First-principles data

When Li12Ca2La2Te3 [R-3m] is calculated with DFT-r2SCAN, the width of the energy window where the principal components of Re ε differ in sign is 0.00 eV, the chroma is 40, the L* value is 67, the CIELAB red–green component is 7, the b* (yellowness/blueness) is 40 and the smallest principal plasma frequency ħω_p is 0.84 eV.
When barium digermanate (BaGe2O5) [Cmce] is calculated with Boltzmann equation in r2SCAN, the relative coherence contribution to the lattice thermal conductivity at room temperature (BTE, r2SCAN) is 6.80 % and the mean phonon Γ/ω at room temperature (r2SCAN BTE) is 1.73 %.
We ran r2SCAN+rVV10 with the gap of HSE06, with independent particles on Mg2CdTe3 [Imm2] and found that its largest principal static electronic refractive index n(0) is 2.40 and its single-oscillator energy E0 is 5.3 eV.
We ran DFT-PBEsol on Nb4SeS3 [P-6m2] and found that its formation energy per atom is -0.99 eV/atom.